Calculated properties

Bi₂C₃N₆ (R3̄c); CAM-B3LYP; theoretical E_g: 5.50 eV
Ti2Co3Al2 (R3m); HSEsol; theoretical E_g: 0.00 eV